r²SCAN+rVV10 predicts that 3C-SiC in F-43m has a ρ of 3.23 g/cm3, an energy above the lowest-energy combination of other phases of -324 meV per atom and a cohesive energy (E_coh) of 6.59 eV atom⁻¹. Experimentally, SiC (F-43m) has a density of 3.2 g/cm³ (cubic, 298 K) and a cohesive energy of 1227 kJ/mol (β, 0 K, from formation enthalpies).
r²SCAN gives the (211) facet of YPd2O4 in I41/a, #88 a WF of 5.01 eV.
HSE06 gives V2O3 in C2/c, #15 a bulk modulus K at the HSE06 level of 226 GPa, a shear modulus calculated with the HSE06 hybrid functional of 97 GPa and a modulus of elasticity (HSE06) of 255 GPa. Experiment gives V2O3 (α-Al2O3 type (trigonal), R-3c) a bulk modulus of 170.4 GPa (single crystal, 298 K, adiabatic, Hill average, ultrasonic pulse) and a shear modulus of 81.2 GPa (single crystal, 298 K, Hill average, ultrasonic pulse).
r²SCAN gives CaGa2Se4 in Cccm a ρ of 4.61 g/cm3, an energy above the lowest-energy combination of other phases of 10 meV per atom and a cohesive energy (E_coh) of 3.72 eV atom⁻¹. In experiments on CaGa2Se4 (BaIn2Se4 type, Fddd), the density is 4.68 g/cm³ (directly measured density).